First-principles data

With r2SCAN, we obtain for Ar$_\text{i}$ diffusion in CuAl$_{2}$ (copper dialuminide) (I4/mcm, no. 140) (remark: not checked against measurements; the small cell strains the interstitial, raising its energy; the small cell strains the saddle, raising its energy) an E$_{m}$ along [001] (no ZPE) of 0.29 eV and a migration energy E$_{m}$ along [001] including zero-point energy of 0.29 eV.
With r2SCAN+rVV10 on rescaled r2SCAN geometries, we obtain for O migration by the interstitial mechanism in TaN (P-6m2) (remark: not checked against measurements; a lower path may have been missed) an E$_{m}$ along [001] (no ZPE) of 4.18 eV and a diffusion barrier along [001] with r2SCAN zero-point correction of 4.14 eV.
With r2SCAN, we obtain for N$_\text{i}$ diffusion in Ru (ruthenium) (P6$_{3}$/mmc, no. 194) (remark: this method missed its lab check on diffusivities) an E$_{m}$ along [001] (no ZPE) of 1.01 eV and a migration energy E$_{m}$ along [001] including zero-point energy of 1.01 eV.